Simulation summary

formula & space group & system & observed & method & remark & result \\
\hline
SiO$_2$ & P6$_3$22 & neutral silicon vacancy, O-rich case, periodic cell with 36 atoms & - & r²SCAN & doubtful: it includes the strain energy of another functional's geometry & formation enthalpy 8.47 eV \\
InOBr & Pmmn & germanium dopant on an indium site, 1 out of 8 & - & PBE+D3(BJ) & doubtful: the moment doesn't fit the electron count, so bands are partly filled on this k-mesh & total spin magnetic moment of the cell 0.778 Bohr magnetons; highest spin moment of any atom 0.162 Bohr magnetons \\
BaPb$_2$Ti$_3$O$_9$ & P3m1 & - & - & GGA-PBE & - & theoretical density 7.088 g/cm3; average nearest-neighbor distance 2.022 Å; lattice constant a 5.675 Å; c lattice constant 7.049 Å; avg. distance from Ba to its 12 NNs 2.862 Å; avg. distance from Pb to its 12 NNs 2.865 Å \\
chalcopyrite ZnSnAs$_2$ & I$\bar{4}$2d & - & band gap 0.67 eV & HSE06 & - & computed bandgap energy 0.72 eV \\
YScInN$_3$ & Imm2 & - & - & HSE06 & - & computed bandgap energy 2.28 eV \\
Co2CSe & Pmn21 & (100) surface, 4.2 Å film & - & GGA-PBE & - & density of electronic states g(E) within roughly 0.2 eV on either side of the Fermi level 1.030 states/eV per atom \\
InAlO$_3$ & R3m & (11$\bar{2}$0) surface plane, slab thickness = 8.1 Å & - & LDA & - & E$_{vac}$ − E$_{VBM}$ 6.77 eV \\
GaAlTe$_2$ & - & silicon dopant on a gallium site in a sheet, at an equibiaxial in-plane strain of -0.8%, 1 of every 9 replaced & - & GGA-PBEsol & - & highest spin moment of any atom 0.065 Bohr magnetons \\
Ag$_3$As & P6$_3$/mmc & (0001) surface plane, slab thickness = 9.6 Å & - & RPBE & - & density of electronic states g(E) within roughly 0.2 eV on either side of the Fermi level 0.455 states/eV per atom \\
WC-type MoN & P$\bar{6}$m2 & (11$\bar{2}$0) surface plane, slab thickness = 8.5 Å & MoN (phase not stated): work function 5.33 eV (capacitor top electrode material) & GGA-PBEsol & - & work function φ 4.39 eV \\
GaNO$_4$ & I$\bar{4}$ & (100) surface plane, slab thickness = 6.8 Å & - & GGA-PBEsol & - & E$_{vac}$ − E$_{VBM}$ 7.13 eV \\
Ga$_4$AlAs$_5$ & Cm & - & - & MACE-MPA-0 (machine-learned potential) & - & lowest zone-center optical phonon frequency (negative if imaginary) 71.11 cm⁻¹ \\
Sc$_2$In$_2$AlN$_5$ & C2/m & - & - & r²SCAN & - & volume per atom 11.4 Å^3/atom \\
Sn5Ge5H4 & - & sheet, with Cl for the outermost H & - & GGA-PBE & doubtful & work function φ 6.25 eV \\
4H-ZnS & - & gallium dopant on a zinc site (site 2 of 2), biaxial ε$_∥$ = +1.6% on (0001), doping level 1/16 & - & LDA & doubtful: it includes the strain energy of another functional's geometry & energy of substitution 1.48 eV \\
IrNi3Ge2Si2 & Pm & As substituting for Si (6-fold site), 12.5% As & - & GGA-PBEsol & - & density of electronic states g(E) within roughly 0.4 eV on either side of the Fermi level 0.311 states/eV per atom \\